Computed values

With PBEsol+SOC, we obtain for $\mathrm{Sn_{As}}$ in BaMg$_{2}$As$_{2}$O$_{8}$ (space group R-3) (1/8 substitution) a net spin magnetic moment per cell of 1 μB, a maximum spin magnetic moment on a single atom of 0.478 μB and a largest absolute orbital contribution to an atom's magnetic moment of 0.179 μB.
Calculations on a neutral S vacancy (site 4 of 4) in Zr2TiS4Se2 (space group Cm) (36-atom cell) with LDA yield a net spin magnetic moment per cell of 0.000 μB and a maximum spin magnetic moment on a single atom of 0.000 μB.
Calculations on Cd substituting for Bi in BiInO3 (space group Pnma) (1 in 8) with LDA (remark: doubtful) yield a net spin magnetic moment per cell of 0.000 μB and a maximum spin magnetic moment on a single atom of 0.000 μB.
Calculations on $\mathrm{P_{O}}$ in delafossite copper indium oxide (space group R-3m) (1/14 substitution) with LDA yield a net spin magnetic moment per cell of 0.999 μB and a maximum spin magnetic moment on a single atom of 0.185 μB.
With HSE06, we obtain for Ag substituting for Li in LiBa2RuO6 (space group Fm-3m) (1 in 4) a net spin magnetic moment per cell of 5.961 μB and a maximum spin magnetic moment on a single atom of 1.078 μB.
With r²SCAN, we obtain for neutral $\mathrm{Pb_{S}}$ in MgPb$_{2}$S$_{2}$Se (space group P-3m1) (supercell size: 24 atoms) (remark: doubtful: the moment doesn't fit the electron count, so bands are partly filled on this k-mesh) a net spin magnetic moment per cell of 1.889 μB and a maximum spin magnetic moment on a single atom of 0.477 μB.
Calculations on $\mathrm{Ti_{Sc}}$ (site 2 of 2) in Ba$_{3}$Sc$_{4}$O$_{9}$ (space group R-3m) (1/12 substitution) with HLE16 yield a net spin magnetic moment per cell of 1 μB and a maximum spin magnetic moment on a single atom of 0.954 μB.
Calculations on neutral $\mathrm{Sc_{Ni}}$ in ScNiAlO$_{4}$ (space group Imma) (supercell size: 28 atoms) with GGA-PBEsol (remark: not the ground state) yield a net spin magnetic moment per cell of 5 μB and a maximum spin magnetic moment on a single atom of 1.436 μB.
Calculations on $\mathrm{Sb_{Se}}$ (site 2 of 5) in Ga$_{4}$Al$_{4}$Te$_{3}$Se$_{5}$ (space group P3m1) (1/20 substitution) with r2SCAN+D4 yield a net spin magnetic moment per cell of 1 μB and a maximum spin magnetic moment on a single atom of 0.181 μB.
Calculations on Co substituting for Si (site 4 of 5) in SiC (space group P3m1) (1 in 20) with PBEsol+SOC (remark: doubtful) yield a net spin magnetic moment per cell of 0.001 μB and a maximum spin magnetic moment on a single atom of 0.011 μB.
With TM, we obtain for neutral $\mathrm{V_{H}}$ in HInO$_{2}$ (space group P2$_{1}$3) (supercell size: 64 atoms) a net spin magnetic moment per cell of 1 μB and a maximum spin magnetic moment on a single atom of 0.462 μB.
With r2SCAN+rVV10, we obtain for neutral Cl(i) in RbNiInCl6 (space group P312) (27-atom cell) a net spin magnetic moment per cell of 7 μB and a maximum spin magnetic moment on a single atom of 1.629 μB.